TASK predicts that model 2 of an O vacancy with added 2 H near the a-SiO₂/a-InGaZnO₄ interface (0.5 Å into the amorphous InGaZnO4 from interface 1) (remark: one site in one model; the glass itself may hold the carrier; includes a wider rearrangement of the stack; the same calculation in HSE06 missed its lab check) has a trap energy E_T − E_V for the +2/0 transition, with respect to the a-InGaZnO₄ valence band of 2.11 eV.